Computed values

Crystal; System; Method; Remark; Vertical ionization energy [eV]; Adiabatic ionization energy [eV]; Vertical electron affinity [eV]; Adiabatic electron affinity [eV]; Anion vertical detachment energy [eV]
gaseous POCl; name: chlorooxophosphorus; B2GP-PLYP-D3(BJ)//ωB97X-D3(BJ); not checked against measurements; 11.36; 10.97; 0.98; 1.34; 1.59